First-principles data

1. Zn3(BO3)2 (P-1): r2SCAN meta-GGA shear modulus 33 GPa, Young's modulus 86 GPa
2. Hf2CuN (Cmcm), (001) slab: DFT (PBEsol) work function 3.75 eV
3. CrSO4·3H2O (Cc), neutral vacant O site (Va_O), O-rich: r²SCAN+U formation energy 3.09 eV
4. CdAlAsS (R3m): r²SCAN+rVV10 density 4.33 g/cm³, energy above competing phases -26 meV/atom, cohesive energy 3.54 eV/atom
5. Cd3Te2Se (Cc), (010) slab: r²SCAN+rVV10 semilocal electron affinity 4.44 eV, semilocal ionisation energy 5.57 eV
6. Cu2CdSn3S8 (P4332): r²SCAN+rVV10 formation energy -0.54 eV/atom
7. chalcopyrite ZnSiAs2: evGW0 from r²SCAN least direct gap by evGW0 1.98 eV; vs expt.: smallest direct gap = 2.13 eV (300 K, A transition, electroreflectance)
8. NaFeSnO4 (Pmc21): HSE06 hybrid DFT computed least direct gap 3.66 eV, density 5.52 g/cm³, energy above competing phases 29 meV/atom
9. AuTi5N4 (P6_3/mmc): a learned potential, on slabs that it relaxed and DFT didn't mean surface energy of the equilibrium shape, from slabs that a learned potential relaxed and DFT didn't 2.39 J/m², share of the equilibrium shape on its main form of face, from slabs that a learned potential relaxed and DFT didn't 31.1 %, flatness of the equilibrium shape, from slabs that a learned potential relaxed and DFT didn't 1.04, elongation of the equilibrium shape, from slabs that a learned potential relaxed and DFT didn't 1, sphericity of the equilibrium shape, from slabs that a learned potential relaxed and DFT didn't 0.95
10. Bi24ZrSb7Te48 (Cm): r²SCAN+rVV10 largest atomic moment 0.44 μB, magnetisation 0.00 T, lead of parallel spins over the best other order -2 meV per magnetic atom
11. CuZn2GaS4 (I-42m), neutral vacant Cu site (Va_Cu): r²SCAN+rVV10 change of the net moment by a vacancy 0.00 μB
12. CaCdBi2 (P4/nmm), elements: metals: r²SCAN+rVV10 energy of the cheapest swap of two unlike atoms 1.38 eV
13. Ag4Zn7In4SnTe16 (I-4): HSE06 hybrid DFT volume 32.5 Å³/atom
14. AuGa (Pnma), (011) slab: RPBE work function 4.14 eV
15. tetragonal GeO2: DD-r²SCANH with spin-orbit coupling computed band gap 4.97 eV; vs expt.: band gap = 4.68 eV (rutile)
16. Bi4Si3O12 (I-43d): the study of doping limits (r²SCAN, against HSE06's band edges) p-type doping limit above the valence-band top 0.85 eV, n-type doping limit below the conduction-band bottom 1.47 eV
17. γ-Ag5Cd8, (110) slab: r2SCAN meta-GGA surface energy 0.80 J/m2
18. Ba2Pd9Sb3 (C2/c): DFT (PBEsol) shear modulus 31 GPa, Young's modulus 84 GPa
19. SrSi4O9 (P-6c2): HSE06 hybrid DFT computed least direct gap 6.58 eV
20. Ba2MnRuO6 (R-3m): r2SCAN meta-GGA (remark: the magnetic order is undecided) largest atomic moment 2.43 μB, magnetisation 0.09 T, lead of parallel spins over the best other order -81 meV per magnetic atom
21. Zr3Te2 (I4/mmm): r²SCAN+rVV10 volume 25.6 Å³/atom
22. NaTa3O8 (Ibam): DD-r²SCANH with spin-orbit coupling computed band gap 4.83 eV
23. PtSn2 (Pnnm): r2SCAN meta-GGA density 10.16 g/cm³, energy above competing phases 24 meV/atom, cohesive energy 4.48 eV/atom, states at Fermi level 0.49 per eV per atom
24. Sc4N (C2/c): r2SCAN meta-GGA density 3.25 g/cm³, energy above competing phases 99 meV/atom, cohesive energy 4.96 eV/atom, states at Fermi level 0.84 per eV per atom
25. Lu2RhAl4Si2 (I4/mmm), (112) surface: r2SCAN meta-GGA surface energy 1.47 J/m2
26. TmPt2B (P6222), (10-10) surface: RPA, on RPBE's structures adsorption energy of CO in the RPA -1.41 eV
27. AgHg2GaSe4 (I-42m): r²SCAN+rVV10 density 6.95 g/cm³, energy above competing phases 14 meV/atom, cohesive energy 2.67 eV/atom
28. Cu2SiSeS2 (Imm2): r2SCAN meta-GGA density 4.45 g/cm³, energy above competing phases 5 meV/atom, cohesive energy 3.97 eV/atom
29. KAlTe2 (I4/mcm), (110) slab, atoms: as cut: r²SCAN+rVV10 semilocal ionisation energy 2.75 eV, semilocal electron affinity 0.66 eV
30. BaBiBS4 (C2/m): r2SCAN meta-GGA net magnetic moment 0.00 μB/atom
31. Ba3MgIr2O9 (P63/mmc): r2SCAN meta-GGA density 7.79 g/cm³, cohesive energy 5.31 eV/atom
32. HgZn2Te3 (Cc), (010) slab: r2SCAN meta-GGA (remark: on (010), next to Hg and Te) barrier to splitting gaseous H2 in r2SCAN 1.232 eV, energy of H2's fragments side by side in r2SCAN 0.95 eV, transition-state energy for splitting H2 in r2SCAN 1.23 eV